Simulation summary

When the NH(a) → H(a) + N(a) dissociation step on the Pt(111) facet is calculated with optB88-vdW//rev-vdW-DF2 (remark: not checked against measurements), the reaction energy with each species adsorbed separately is 0.41 eV. When Zn on In's site in bixbyite In2O3 in Ia-3 (on the In site with 6 O neighbours at a mean 2.19 Å, net spin 2 μB at charge +1 and 1 μB at charge 0) is calculated with HISS (remark: the same atoms are lower as another defect; this method missed its lab check), the (0/+1) CTL above the VBM is 1.02 eV and the (0/+1) CTL below the CBM is 2.53 eV. We ran harmonic transition-state theory on rev-vdW-DF2 on the H-elimination step Mo((CH3)3CN)2(N(CH3)2)2* → Mo(CH3C(CH2)(CH3)N)((CH3)3CN)(N(CH3)2)2* + H* on an Mo(321) surface carrying 5.4 Si atoms nm⁻² (1.67 nm² of surface per periodic cell) (remark: this method missed its lab check on clean surfaces' barriers; may be too fast, as any rise to the separated fragments isn't counted) and found that its log10 of the forward rate constant in s⁻¹ at 200 °C is 9.1, its log10 of the forward rate constant in s⁻¹ at 300 °C is 10.1, its log10 of the forward rate constant in s⁻¹ at 400 °C is 10.8 and its common logarithm of the reaction probability per molecule striking the surface from the gas at 300 °C is 0.0. We ran r2SCAN on HSE06 geometries on Al on Hf's site next to Ta on Hf's site in HfO2 in Pca21 (charge -1, spin 1/2, about C1 symmetry, nucleus: Hf with 7 O at 2.08 to 2.26 Å, 3.36 Å from the atom with the most spin) (remark: the electron may be partly the host's own) and found that its integrated spin magnetization in the atom's Voronoi volume is 0.009 electrons. When an adsorbed Ni monomer on the clean (001) surface of beta-Mo2N is calculated with transition-state theory on r2SCAN+rVV10 with rev-vdW-DF2's prefactor (remark: this method missed its lab check on barriers; the slab's magnetism may be an artefact), the jump rate per path in the next-easiest direction after the easiest at 25 °C is 1.3e-05 s⁻¹, the jump rate per path in the next-easiest direction after the easiest at 100 °C is 0.037 s⁻¹, the jump rate per path in the next-easiest direction after the easiest at 250 °C is 300 s⁻¹ and the jump rate per path in the next-easiest direction after the easiest at 400 °C is 45000 s⁻¹. We ran HSE06 on a complex of one oxygen vacancy and 2 hydrogen atoms near the interface between HfO2/SiO2 and Si0.75Ge0.25(001) strained to the Si lattice (at a depth of 2.8 Å in a-SiO2 from interface 1, its boundary with the upper Si0.75Ge0.25(001) surface) (remark: one site in one model; shallow levels aren't counted) and found that its charge state stable throughout the band gap of Si0.75Ge0.25 is 0.00 e. When a Cl atom (bonded to W; Cl-W 2.36 Å) of intact adsorbed WCl5 on clean CoSi2(111) with the surface stacking sequence Si/Co/Si (θ = 0.91 nm⁻²) is calculated with RPBE ΔSCF on r2SCAN+rVV10 geometries (remark: its lab check passed, but had no case like this; may be in another magnetic state; at best metastable, as a reacted form is lower; a charge-transfer final state, so the main line may lie higher), the Cl 2p3/2 core-level binding energy (CLBE, Fermi-level reference, aligned to one measured peak) is 197.33 eV. We ran r2SCAN+rVV10 on a 2-atom Ti cluster on the bare GaN(10-10) surface (most stable structure located, not reacted with the substrate) (remark: this method missed its lab check; the intact adatom is only metastable; rests on an intact structure that is metastable against reacting with the surface) and found that its energy per atom to break the cluster up completely into isolated adatoms on the surface is 0.16 eV and its energy cost of splitting off one atom as an isolated adatom is 0.33 eV. We ran r2SCAN+rVV10 on a parallel bilayer of GaSe-type AlTe in AbbA BccB stacking (sites lettered from the bottom, anions in capitals) (remark: not checked against measurements) and found that its valence band edge Ev relative to the upper vacuum level (at fractional position 0.12 along the line from Γ to K) is -5.253 eV, its VBM weight on layer 1 from the bottom is 49 %, its VBM weight on layer 2 from the bottom is 51 %, its CB edge position (M point) vs. top vacuum level is -3.601 eV, its proportion of the conduction-band-edge state localised in layer 1 from the bottom is 52 % and its proportion of the conduction-band-edge state localised in layer 2 from the bottom is 48 %. When the Al_Ga–Si_Ga pair in monoclinic Ga2O3 (charge +1, at a 6-fold site of Ga and a 4-fold site of Ga, Cs symmetry, atom: the defect's Al, with 6 O as neighbours) is calculated with r²SCAN, the highest local vibrational mode (LVM) frequency with only this atom allowed to move is 448 cm-1, the Einstein wavenumber along the intermediate principal axis (all other atoms fixed) is 406 cm-1 and the lowest vibrational wavenumber from the single-atom partial Hessian (all other atoms frozen) is 392 cm-1. We ran BEEF-vdW on rev-vdW-DF2 geometries on an ordered monolayer of the carboxylic acid C7H5F9O2 (R-COOH → RCOO* + ½ H2, R = 1H,1H,2H,2H-perfluorohexyl) on pristine Ru(0001) (coverage 2.27 molecules nm⁻², 1 per surface cell) (remark: not checked against measurements) and found that its energy of reaction per attached molecule starting from the unfunctionalised substrate and the gas (negative if downhill) is -1.43 eV and its work function of the bare surface is 5.23 eV. We ran rev-vdW-DF2 on the dissociation of adsorbed CH3CH2OH into adsorbed CH3CH2O and H on CH2CHCH2-precovered Ir(111) (2.9 CH2CHCH2 per nm²) (1.03 nm² of surface per periodic cell) (remark: not checked against measurements; the layer rearranges into a higher form than its reference, and a lower one may exist) and found that its reaction energy with each species adsorbed separately is -0.05 eV. We ran r2SCAN+rVV10 on SiMe4 adsorbed on bare hexagonal La2O3(0001) (undissociated, 0.83 molecules/nm²) and found that its surface distortion energy is 0.01 eV, its adsorbate preparation energy is 0.01 eV, its adsorbate-surface interaction energy relative to the deformed fragments is -0.50 eV and its E_ads,nl (nonlocal dispersion part of the adsorption energy) is -0.29 eV. When Al on Ti's site next to interstitial H in rutile TiO2 in P42/mnm (charge +1, spin 1/2, about C1 symmetry, nucleus: Al with 6 O at 1.87 to 1.96 Å, part of the defect, 1.94 Å from the atom with the most spin) is calculated with HSE06 (remark: the isotropic part lacks core polarization), the smallest-magnitude principal component of A(²⁷Al) is -17.4 MHz, the ²⁷Al principal hyperfine constant Aii (middle in magnitude) is -20.5 MHz and the principal ²⁷Al hyperfine coupling of largest magnitude is -20.7 MHz. When C on As's site next to interstitial H in CuAu-I ordered InGaAs2 in P-4m2 (In and Ga in alternate (001) planes (the real alloy is mostly random), charge 0, Cs symmetry, local vibrational mode: the 2nd highest of 6, a bend or wag of H across its bond to C) is calculated with PBEsol at r2SCAN's lattice (remark: the structure may be metastable in r2SCAN), the harmonic mode frequency ω (64-site supercell, Brillouin zone sampled at one point) is 799 cm-1. We ran r2SCAN+rVV10 on a shorted capacitor of polar (Pca21) Hf0.5Zr0.5O2 (001) between Ti-ended TiN(111) electrodes (8 cation planes thick, ordered alloy, rock-salt TiN strained to fit the film, abrupt single-domain model, polarization counted from cubic fluorite, with Nb in place of all the outermost cations and 1/2 O added for each outermost cation at its top interface, polarized away from the top interface, at the interface that the polarization points away from) (remark: not checked against measurements; the film became distorted at an interface; the film reconstructed here) and found that its interface distance d from the film's terminal cations to the electrode's first atomic layer is 2.57 Å, its intralayer buckling of the electrode's 1st layer is 0.25 Å, its Q_Bader/A of the electrode's nearer half is 10.14 e/nm², its mean Bader charge q_Bader of the film's outermost O is -1.35 e and its z(outermost O) − z(outermost cations) in the film (z pointing outward) is 1.46 Å. When an In atom (bonded to 6 O; 3.80 Å from the defect) at an O vacancy holding two H (charge +2; as one H on metal and a hydroxyl; the missing O was bonded to 2 In and 1 Ga; nearest metals In at 2.0 Å, In at 2.1 Å, Ga at 2.8 Å, Ga at 3.0 Å and Ga at 3.4 Å) in amorphous mixed oxide of indium, gallium and zinc in the atomic proportions 3:2:1 is calculated with r²SCAN (remark: not checked against measurements; a learned potential made the glass; without the cell's charged background, about 0.2 eV higher per unit of positive charge; with the core hole its sign may differ), the initial-state contribution to the In 1s binding energy shift from the average over In atoms in the defect-free film is 0.03 eV and the initial-state indium 1s core-electron binding energy minus that of the same atom without the defect is -0.01 eV. When the Li_Mg–Na_Mg pair in MgO (charge 0, spin 1, about C2v symmetry, nucleus: O with 4 Mg at 2.03 to 2.15 Å and 1 Na at 2.27 Å, with the most spin, mean of 2 alike) is calculated with DD-PBE0 on HSE06 geometries (remark: HSE06, which gave the structure, may spread the hole too far), the isotropic ¹⁷O hyperfine constant A_iso is -19.6 MHz, the ¹⁷O anisotropic HFCC A_aniso (A∥ = A_iso + 2A_aniso) is -59.3 MHz, the ¹⁷O NQCC is -15.7 MHz and the integrated spin magnetization in the atom's Voronoi volume is 0.788 electrons. We ran PBEsol on r2SCAN+rVV10 geometries on a shorted thin-film capacitor of wurtzite-structured AlN(0001) with Ti-terminated TiN(111) as top and bottom electrodes (8 cation planes thick, rock-salt TiN strained to fit the film, abrupt single-domain model, with 1 N added for each outermost cation at its top interface, polarized away from the top interface) (remark: the same calculation in HSE06 missed its lab check; an electrode reconstructed) and found that its Schottky barrier for electrons ΦBn (P away from the contact) is 3.35 eV, its n-type SBH (polarization into the interface) is 2.23 eV, its hole injection barrier at the electrode from which the polarization points away is 0.83 eV and its p-type Schottky barrier with polarisation pointing towards the interface is 1.96 eV. We ran HSE06 on the S_Ge–F_i pair in Ge (total magnetization (μB): 1 for q = 0, 0 for q = -1) (remark: one charge is never the lowest (negative U); it has rearranged away from the named sites; one vibration describes it poorly; such values missed their lab check) and found that its Huang-Rhys parameter for charge state 0, from the relaxed geometry of charge state -1 is 45, its ħω_eff, charge state q = 0, along the 0/-1 configuration coordinate is 10 meV and its ħω_eff, charge state q = -1, along the 0/-1 configuration coordinate is 15 meV. When a Ga atom (with a share of the trapped electrons; neighbours O at 1.87, 1.88 and 1.98 Å; nearest metal In at 2.64 Å; 1.83 Å from the defect) at an O vacancy (charge 0; the missing O was bonded to 2 In, 1 Ga and 1 Zn; nearest metals In at 1.7 Å, Ga at 1.8 Å, In at 2.7 Å, Zn at 2.7 Å and Ga at 3.6 Å) in amorphous mixed oxide of indium, gallium and zinc in the atomic proportions 3:1:2 is calculated with r²SCAN (remark: a learned potential made the glass), the gain ΔNs in sphere-integrated s-state occupation, referenced to the same atom in the defect-free system is 0.10. We ran r²SCAN on the point defect C_i in monoclinic ZrO2 (total magnetization (μB): 0 for q = +2, 1 for q = +1) (remark: one charge is never the lowest (negative U); the host also self-traps holes; such energies were too low in their lab check) and found that its photon energy of vertical emission on hole capture at charge +1, if radiative is 1.33 eV and its vertical optical ionization energy, hole to the valence band, initial charge state +2 is 3.94 eV. We ran HSE06 on Si on Ga's site with added H near the interface of Al2O3 on GaN(0001) (6.1 Å into the GaN from interface 1, the Ga face, (0001), of GaN against Al2O3) (remark: one site in one model; the passivant doesn't stay bonded at the defect; not checked against measurements) and found that its energy gained by binding H, relative to interstitial H 5.1 Å into GaN, for EF at the GaN valence-band edge is -0.32 eV and its Eb (positive = bound) vs. H_i at 5.1 Å depth in GaN, EF = (EV + EC)/2 of GaN is -0.32 eV. When the band of the antisymmetric N-H stretch of NH2 bonded to Si (one mode per cell) at the reacting site before the step N-HfCl3* + N2H4 → N-HfCl2(NHNH2)* + HCl (earlier: HfCl4 binds at N-H and loses Cl as HCl) on β-Si3N4(0001) covered with NH2 (6.0 nm⁻²) and NH (6.0 nm⁻²) (cell covering 1.5 square nanometres) is calculated with PBEsol (remark: not checked against measurements; rough, from few k-points), the infrared intensity per cell, sum of the two in-plane polarizations is 31 km/mol.